DFT results

- CaBiGaB2O7 [Cmm2], holes: HSE06 with spin–orbit coupling thermopower S with 1e+18 carriers/cm³ at 900 K 796 μV K⁻¹, thermopower S with 1e+19 carriers/cm³ at 900 K 598 μV K⁻¹, thermopower S with 1e+20 carriers/cm³ at 900 K 400 μV K⁻¹, thermopower S with 1e+21 carriers/cm³ at 900 K 206 μV K⁻¹
- InGa7N8 [Cm], holes: HSE06 with spin–orbit coupling thermopower S with 1e+18 carriers/cm³ at 900 K 767 μV K⁻¹, thermopower S with 1e+19 carriers/cm³ at 900 K 569 μV K⁻¹, thermopower S with 1e+20 carriers/cm³ at 900 K 372 μV K⁻¹, thermopower S with 1e+21 carriers/cm³ at 900 K 184 μV K⁻¹
- BaSi4O9 [P321], electrons: HSE06 with spin–orbit coupling thermopower S with 1e+18 carriers/cm³ at 900 K -602 μV K⁻¹, thermopower S with 1e+19 carriers/cm³ at 900 K -405 μV K⁻¹, thermopower S with 1e+20 carriers/cm³ at 900 K -219 μV K⁻¹, thermopower S with 1e+21 carriers/cm³ at 900 K -93 μV K⁻¹
- SrSnF4 (strontium tin fluoride) [P4/nmm], hole-type charge carriers: r²SCAN with spin–orbit coupling thermopower S with 1e+18 carriers/cm³ at 900 K 820 μV K⁻¹, thermopower S with 1e+19 carriers/cm³ at 900 K 622 μV K⁻¹, thermopower S with 1e+20 carriers/cm³ at 900 K 423 μV K⁻¹, thermopower S with 1e+21 carriers/cm³ at 900 K 223 μV K⁻¹
- rubidium aluminium sulfate (RbAl(SO4)2) [P-3m1], hole-type charge carriers: HSE06 with spin–orbit coupling thermopower S with 1e+18 carriers/cm³ at 900 K 862 μV K⁻¹, thermopower S with 1e+19 carriers/cm³ at 900 K 663 μV K⁻¹, thermopower S with 1e+20 carriers/cm³ at 900 K 465 μV K⁻¹, thermopower S with 1e+21 carriers/cm³ at 900 K 265 μV K⁻¹
- Rb2SeCl6 [Fm-3m], conduction-band electrons: r²SCAN with spin–orbit coupling thermopower S with 1e+18 carriers/cm³ at 900 K -677 μV K⁻¹, thermopower S with 1e+19 carriers/cm³ at 900 K -479 μV K⁻¹, thermopower S with 1e+20 carriers/cm³ at 900 K -283 μV K⁻¹, thermopower S with 1e+21 carriers/cm³ at 900 K -102 μV K⁻¹
- KCd(CO3)F [P-6c2], hole-type charge carriers: HSE06 with spin–orbit coupling (remark: The holes are so heavy that they may hop rather than move in bands, which the calculation assumes) thermopower S with 1e+18 carriers/cm³ at 900 K 867 μV K⁻¹, thermopower S with 1e+19 carriers/cm³ at 900 K 668 μV K⁻¹, thermopower S with 1e+20 carriers/cm³ at 900 K 469 μV K⁻¹, thermopower S with 1e+21 carriers/cm³ at 900 K 268 μV K⁻¹
- Sc4SeS5 [C2/m], hole-type charge carriers: HSE06 with spin–orbit coupling thermopower S with 1e+18 carriers/cm³ at 900 K 363 μV K⁻¹, thermopower S with 1e+19 carriers/cm³ at 900 K 503 μV K⁻¹, thermopower S with 1e+20 carriers/cm³ at 900 K 315 μV K⁻¹, thermopower S with 1e+21 carriers/cm³ at 900 K 144 μV K⁻¹